DFT results

alpha-Al2O3 [R-3c], substitutional nitrogen on the oxygen site paired with a copper interstitial (N_O–Cu_i), charge -1, spin 1/2, about C1 symmetry, nucleus: O with 3 Al at 1.82 to 1.88 Å and 1 Cu at 2.01 Å, 2.53 Å from the atom with the most spin; HSE06 (remark: this charge is never the stable one); smallest-magnitude principal value of the ¹⁷O hyperfine tensor -149 MHz; intermediate-magnitude principal value of the ¹⁷O hyperfine tensor -149 MHz; largest-magnitude principal value of the ¹⁷O hyperfine tensor -205 MHz; core correction A1c to the ¹⁷O Fermi-contact hyperfine coupling 13.0 MHz
HfO2 [Pca21], Si on Hf's site next to a vacancy of O, charge -3, spin 1/2, on the O site with 3 Hf at a mean 2.10 Å, about C1 symmetry, nucleus: O with 1 Si at 1.79 Å and 2 Hf at 2.08 to 2.11 Å, 1.79 Å from the atom with the most spin; HSE06 (remark: the electron may be partly the host's own); smallest-magnitude principal value of the ¹⁷O hyperfine tensor -22.3 MHz; intermediate-magnitude principal value of the ¹⁷O hyperfine tensor -22.7 MHz; largest-magnitude principal value of the ¹⁷O hyperfine tensor -33.0 MHz; core correction A1c to the ¹⁷O Fermi-contact hyperfine coupling 2.33 MHz